Task: estimate the GGA-PBEsol result for ZrHfZn2O6 in R3.
Answer: energy of mixing from ZnZrO3 and ZnHfO3 in the R3c structure 0.428 meV/atom